Crystal	Space group	System	Functional	Remark	Result
SrCoPdO6	P-31m	+2% uniaxial strain along [0001]	DFT-PBEsol	doubtful: a missing or small moment may come from starting with too little spin, or none	average DOS within approximately ±0.4 eV of the Fermi level 0.688 states/eV per atom; spin polarisation of the electronic states near the Fermi level -19.93 %
Cr5Nb3C4	P4mm	ferromagnetic configuration	DFT (LDA)	-	average DOS within approximately ±0.4 eV of the Fermi level 0.641 states/eV per atom; spin polarisation of the electronic states near the Fermi level 14.96 %; highest spin moment of any atom 1.458 μB
BiSnIn	Fddd	-	DFT (LDA)	-	average DOS within approximately ±0.4 eV of the Fermi level 0.497 states/eV per atom
NiCo3Rh	Imm2	-	HLE17	-	average DOS within approximately ±0.4 eV of the Fermi level 1.105 states/eV per atom; highest spin moment of any atom 1.843 μB
PdAu4FeSb	P4/mmm	-	DFT-PBEsol	not the ground state	average DOS within approximately ±0.4 eV of the Fermi level 0.795 states/eV per atom; highest spin moment of any atom 3.132 μB
Al3Cu5Pt4	P3m1	-	DFT-PBEsol	-	average DOS within approximately ±0.4 eV of the Fermi level 0.337 states/eV per atom
CuCoO4	I41md	at 16 GPa	DFT (LDA)	-	average DOS within approximately ±0.4 eV of the Fermi level 0.754 states/eV per atom; spin polarisation of the electronic states near the Fermi level -3.09 %; highest spin moment of any atom 0.744 μB
HfZr2Hg3	I4/mmm	on the lattice of HfZr2Zn3	DFT-r2SCAN	doubtful: the average over energy may be far from the value at the Fermi level itself, and can even change the other way	average DOS within approximately ±0.4 eV of the Fermi level 0.539 states/eV per atom